{"compound": "Pd3Au3In2", "space_group": "Pmmm", "system": "-1% uniaxial strain along [001]", "method": "r2SCAN meta-GGA", "energy relative to the unstrained cell [meV/atom]": 0.402, "uniaxial stress, positive in tension [GPa]": -0.590}